Simulation summary

SSeTe2W2 [#156]
functional: HSE06@PBE
computed largest eigenvalue gap in the neighborhood of the Fermi level: 0.994 eV
computed gap between the highest occupied and lowest unoccupied levels: 0.994 eV